Simulation summary

r2SCAN with half a core hole predicts that an O atom (neighbours In at 2.02 Å (which has 5 O), In at 2.05 Å (5 O), In at 2.17 Å (5 O); 2.24 Å from the defect) at an O vacancy (charge +2; the missing O was bonded to 3 In; nearest metals In at 2.3 Å, In at 2.6 Å, In at 2.7 Å, Ga at 2.8 Å and Ga at 3.1 Å) in amorphous InGaZnO4 quenched at 3 K/ps (1 eV line broadening, absolute energy scale set by the measured peak of ZnO) (remark: not checked against measurements; a learned potential made the glass) has a peak cross-section of the O K-edge absorption (1st of 3 peaks) of 0.87 Mb, a peak cross-section of the O K-edge absorption (2nd of 3 peaks) of 0.88 Mb and a peak cross-section of the O K-edge absorption (3rd of 3 peaks) of 0.87 Mb.